Calculated properties

We ran DFT (r2SCAN) on NbWRu2O8 [P2/m] and found that its density of states within about 0.4 eV of the Fermi level is 0.526 states/eV per atom.

We ran SCAN on SnTe2 [Fd-3m] and found that its density of states within about 0.4 eV of the Fermi level is 0.513 states/eV per atom.

When MoNbS$_{4}$Se$_{4}$W$_{2}$ [P$\bar{6}$m2, no. 187] is calculated with r²SCAN+rVV10, the density of states within about 0.4 eV of the Fermi level is 0.221 states/eV per atom.

When Co$_{6}$Ge$_{6}$Hf [P6/mmm, no. 191] (+2.4% biaxial strain in the (0001) plane, other dimensions held) is calculated with DFT-PBE, the density of states within about 0.4 eV of the Fermi level is 0.729 states/eV per atom.

We ran DFT-PBE on NbO$_{4}$V [I4$_{1}$md, no. 109] and found that its density of states within about 0.4 eV of the Fermi level is 0.395 states/eV per atom, its spin polarisation near the Fermi level is 89.42 % and its largest spin moment on one atom is 1.685 μB.

When AgAlCu$_{2}$ [P3m1, no. 156] (on the lattice of AgCu2Sn) is calculated with DFT-PBE (remark: doubtful), the density of states within about 0.4 eV of the Fermi level is 0.279 states/eV per atom.

We ran RPBE on Fe5Co6Pt [Pmmm] and found that its density of states within about 0.4 eV of the Fermi level is 0.790 states/eV per atom, its spin polarisation near the Fermi level is -46.42 % and its largest spin moment on one atom is 2.664 μB.

When Al$_{2}$CuRu [Cmmm, no. 65] (-0.5% biaxial strain in the (100) plane) is calculated with optB88-vdW, the density of states within about 0.4 eV of the Fermi level is 0.300 states/eV per atom.